Within DFT (r2SCAN), RbSbB2O6 in Cc (remark: signs depend on the cell's orientation) is found to have an electronic contribution to the electro-optic coefficient r11 of 0.17 pm/V, an electronic contribution to the electro-optic coefficient r23 of 0.31 pm/V, an electronic contribution to the electro-optic coefficient r13 of -0.14 pm/V, an electronic contribution to the electro-optic coefficient r31 of 0.00 pm/V, an electronic contribution to the electro-optic coefficient r42 of 0.30 pm/V and an electronic contribution to the electro-optic coefficient r51 of -0.15 pm/V.
MgO (magnesium oxide) in P6$_3$/mmc, hexagonal (300 K) was studied in DFT (r2SCAN), where its 50% quantile of the κ$_L$-weighted phonon frequency distribution equals 236 cm⁻¹ and its 90% quantile of the κ$_L$-weighted phonon frequency distribution equals 382 cm⁻¹.